Calculated properties

Calculations on the (001) face of Li2HfPtSb2 (P-4m2) with r2SCAN+rVV10 yield a work function of 3.42 eV.
With r2SCAN, we obtain for the tetragonal Pt$_{2}$Er$_{3}$(001) surface (I4/mcm) a work function of 3.74 eV.